When the (111) surface of CuNi3 (Pm-3m) (10.1 Å film) is calculated with WC, the maximum spin magnetic moment on a single atom is 0.604 Bohr magnetons.